DFT results

As measured, bulk LaIn3 (AuCu3 type, Pm-3m) has a band gap of 0 eV (a metal, no gap). We ran DFT-PBEsol on the (111) surface of LaIn3 (Pm-3m) (10.9 Å film) and found that its calculated E_gap is 0.0 eV.
In experiments on BaSnO3 (Pm-3m), the band gap is 2.99 eV (cubic perovskite, single crystal, 297 K, indirect, optical transmission). When perovskite BaSnO3 is calculated with HSEsol, the calculated E_gap is 2.5 eV.
We ran PBE+D3 on the (11-20) surface plane of CdSnPSb (No. 160) (8.7 Å film) and found that its calculated E_gap is 0.5 eV.
When HgCd2S2Se (No. 156) is calculated with HSEsol, the calculated E_gap is 0.8 eV.
We ran DFT-PBE on ZrGeO4 (No. 119) and found that its calculated E_gap is 3.1 eV.
When Ni6CuIn3Au2 (No. 25) is calculated with DFT-PBE, the calculated E_gap is 0.0 eV.
We ran DFT-r2SCAN on Hf2TiS6 (No. 12) and found that its calculated E_gap is 0.5 eV.
When K4ZnCd3O6 (No. 1) is calculated with DFT-HSE06, the calculated E_gap is 2.2 eV.
Experiment gives CaCl2 (Pnnm) a band gap of 10.5 eV (single crystal, XPS and quantum yield). When CaCl2 (No. 225) is calculated with HSE06@PBE, the calculated E_gap is 6.4 eV.
We ran WC on Mg2CdZnS2O2 (No. 6) and found that its calculated E_gap is 1.2 eV.
When SnGeBi2Sb2Te8 (No. 3) is calculated with B3LYP, the calculated E_gap is 0.9 eV.
When the (100) surface plane of SbSe3 (No. 123) (11.6 Å film) is calculated with DFT-PBEsol, the calculated E_gap is 0.0 eV.